Computed values

[r²SCAN on r²SCAN+rVV10 geometries] TaN(100) (cubic, clean, distorted), Cl atom (bonded to Si, and to Ta of the surface; Cl-Si 2.28 Å, Cl-surface Ta 2.62 Å; one of 2 alike) of intact adsorbed Si2Cl6, θ = 0.65 nm⁻² (remark: the thin slab distorts; the surface is metastable, as it has a lower form; partly dissociated, with a bond stretched by over 18%): Bader effective charge of chlorine in the ground state = -0.70 e, q_Bader(Cl) with the core hole (hole charge included) = -0.07 e, Bader electrons gained by the adsorbate upon core-hole creation (overestimates the charge transfer) = 0.61
[r²SCAN on r²SCAN+rVV10 geometries] bare α-quartz SiO2(0001), closed by siloxane bridges, Cl atom (in Cl3Hf; bonded to Hf; Cl-Hf 2.30 Å; one of 2 alike) of the adsorbed product of the step HfCl4 → HfCl3* + Cl*, coverage 0.70 per nm² (remark: the product may have lower forms): Bader effective charge of chlorine in the ground state = -0.56 e, q_Bader(Cl) with the core hole (hole charge included) = 0.12 e, Bader electrons gained by the adsorbate upon core-hole creation (overestimates the charge transfer) = 0.14
[r²SCAN on r²SCAN+rVV10 geometries] amorphous Al2O3 surface at a coverage of 7.2 F atoms per nm², Cl atom (bonded to Si, and to Al of the surface) of intact adsorbed SiHCl3, θ = 0.90 nm⁻² (remark: one small patch, and a learned potential made the glass; the surface is metastable, as it has a lower form; at best metastable, as a reacted form is lower): Bader effective charge of chlorine in the ground state = -0.76 e, q_Bader(Cl) with the core hole (hole charge included) = -0.01 e, Bader electrons gained by the adsorbate upon core-hole creation (overestimates the charge transfer) = 0.09
[r²SCAN on r²SCAN+rVV10 geometries] hexagonal La2O3(0001) hydroxylated to 10.0 OH groups/nm², Cl atom (in Cl5Si2; bonded to Si; accepting an H bond from O; one of 4 alike) of the adsorbed product of the step O-H* + Si2Cl6 → O-Si(SiCl3)Cl2* + HCl (SiCl3 = trichlorosilyl), θ = 0.83 nm⁻² (remark: one of several forms of this termination; the surface is metastable, as it has a lower form; the product may have lower forms): Bader effective charge of chlorine in the ground state = -0.76 e, range (max − min) of Cl 2p3/2 shifts over like atoms in the initial-state approximation = 0.37 eV
[r²SCAN on r²SCAN+rVV10 geometries] hydroxylated monoclinic HfO2(-111), with 2.3 terminal OH, 2.3 bridging OH and 2.3 H2O per nm², Cl atom (in Cl3Si; bonded to Si) of reacted SiCl4 (split into Cl3Si (on Hf and O) and Cl (with no bond to the surface)), coverage 0.76 per nm² (remark: other products may be lower): Bader effective charge of chlorine in the ground state = -0.74 e, q_Bader(Cl) with the core hole (hole charge included) = 0.03 e, Bader electrons gained by the adsorbate upon core-hole creation (overestimates the charge transfer) = 0.18
[r²SCAN on r²SCAN+rVV10 geometries] clean anatase TiO2(101) surface, Cl atom (bonded to H, and to Ti of the surface; donating an H bond to O) of intact adsorbed HCl, θ = 0.86 nm⁻²: Bader effective charge of chlorine in the ground state = -0.43 e, q_Bader(Cl) with the core hole (hole charge included) = 0.20 e, Bader electrons gained by the adsorbate upon core-hole creation (overestimates the charge transfer) = 0.20
[r²SCAN on r²SCAN+rVV10 geometries] clean In2O3(111) (bixbyite, space group Ia-3), Cl atom (in Cl3Hf; bonded to Hf) of reacted HfCl4 (split into Cl3Hf (on In and O) and Cl (on In)), θ = 0.56 nm⁻² (remark: other products may be lower): Bader effective charge of chlorine in the ground state = -0.60 e, q_Bader(Cl) with the core hole (hole charge included) = 0.11 e, Bader electrons gained by the adsorbate upon core-hole creation (overestimates the charge transfer) = 0.27